Computed values

K2ThMo3O12 in C2/c was studied in DFT (r2SCAN), where its formation energy equals -2.57 eV/atom.
Within r2SCAN shifted to the HSE06 gap + SOC, bismuth tungstate (Bi₂WO₆) in P4₂/mnm is found to have a refractive index at long wavelengths of 2.70, an electronic permittivity of 7.28, a refractive index at 589 nm of 3.07, a birefringence at long wavelengths of 0.372, a birefringence at 589 nm of 0.587 and an onset of direct absorption at 1 per μm of 2.38 eV.